Computed values

crystal  symmetry  case  theory  result
half-Heusler MgLiP  -  -  derived from r2SCAN+rVV10, and from the RPA on the lowest face (on RPBE's orbitals, with r2SCAN+rVV10's relaxation)  Griffith fracture toughness (RPA) 0.449 MPa √m
trigonal InSiTe₃  P3̄1m, #162  magnesium interstitial  the study of a defect (r2SCAN+rVV10, against HSE06's band edges)  defect formation energy for a midgap Fermi level, minimized over the allowed atomic chemical potentials 0.50 eV; interstitial E_f at EF = Eg/2 (elemental chemical potential) -1.29 eV
rhombohedral Co₃Fe₃Si₂(011̄8) surface  R3m, #160  -  r2SCAN meta-GGA  meta-GGA (r2SCAN) adsorption energy for *O -0.813 eV
trigonal Ho₂O₂Se  P3̄m1, #164  -  r2SCAN meta-GGA  formation enthalpy -3.48 eV per atom